Simulation summary

[r2SCAN meta-GGA] rhombohedral perovskite LaCrO3: net moment = 0.00 μB/atom
[r2SCAN meta-GGA] NaVF3 (R3c): net moment = 0.00 μB/atom
[r2SCANh] orthorhombic Lu1 O4 Ta1 (Pnna): net moment = 0.00 μB/atom
[r2SCAN meta-GGA] RbHfTaO5 (C2/m): net moment = 0.00 μB/atom
[r2SCAN+rVV10] double perovskite Ba2InSbO6: net moment = 0.00 μB/atom
[r2SCANh] tetragonal Ca2 H7 Y1 (I4/mmm): net moment = 0.00 μB/atom
[r2SCAN meta-GGA] rhombohedral Cu3 Zn2 Zr2 (R-3m): net moment = 0.00 μB/atom
[r2SCAN meta-GGA] HoAuSn (F-43m) (remark: 4f moments left out): net moment = 0.00 μB/atom